| Crystal | Symmetry | experiment | Functional | Result |
|---|---|---|---|---|
| rhombohedral CaEu3MgTe5 | R3m | - | DFT (r2SCAN) | density 5.83 g/cm³; energy above competing phases 38 meV/atom; cohesive energy 3.91 eV/atom; states at Fermi level 0.07 per eV per atom |
| orthorhombic Pb2InO3Br | P222_1 | - | r2SCAN+rVV10 | density 8.21 g/cm³; energy above competing phases 80 meV/atom; cohesive energy 4.11 eV/atom |
| cubic Ti2TcPt | Fm-3m | - | DFT (r2SCAN) | density 10.73 g/cm³; cohesive energy 6.14 eV/atom; states at Fermi level 0.82 per eV per atom |
| tetragonal Rb2MnPdF6 | P4/mmm | - | r2SCAN+U | density 4.77 g/cm³; energy above competing phases 44 meV/atom |
| LaPt3B | P4mm | - | DFT (PBE) | density 14.35 g/cm³; energy above competing phases -37 meV/atom; cohesive energy 6.31 eV/atom; states at Fermi level 0.12 per eV per atom |
| orthorhombic Nd3SbO7 | Cmcm | - | r2SCANh | density 6.92 g/cm³; energy above competing phases -70 meV/atom |
| tetragonal Cs2CoMn2Te4 | P4_222 | - | r2SCAN+rVV10 | density 5.20 g/cm³; energy above competing phases 37 meV/atom; cohesive energy 3.39 eV/atom |
| quadruple perovskite CaCu3V4O12 | - | - | DFT (r2SCAN) | density 5.43 g/cm³; cohesive energy 5.53 eV/atom; states at Fermi level 0.30 per eV per atom |
| pyrite-type palladium(II) fluoride | - | PdF2 (phase not stated): density = 5.8 g/cm³ (293 K), cohesive energy = 3.46 eV per atom (heats of formation) | DFT (r2SCAN) | density 6.33 g/cm³; energy above competing phases -107 meV/atom; cohesive energy 3.37 eV/atom |
| tetragonal lanthanum oxychloride | P4/nmm | density = 5.41 g/cm³ (PbFCl type, X-ray density from lattice constants, X-ray diffraction) | DFT (r2SCAN) | density 5.38 g/cm³; energy above competing phases -206 meV/atom; cohesive energy 6.19 eV/atom |
| orthorhombic SrAlO(BO3) | Pnma | - | DFT (r2SCAN) | density 4.07 g/cm³; cohesive energy 6.37 eV/atom |
| orthorhombic BaAuI | Pnma | - | r2SCAN+rVV10 | density 7.29 g/cm³; energy above competing phases 114 meV/atom; cohesive energy 3.82 eV/atom |